scandium digermanate [C2/c], with the lattice vectors of Ga2Ge2O7
functional: PBE
remark: doubtful
hole effective mass (harmonic mean over directions): 2.696 m_e